r2SCAN gives Cu1 Mn2 Ni1 Se4 [P-42m] (remark: doubtful) an enthalpy of formation of -0.5 eV per atom.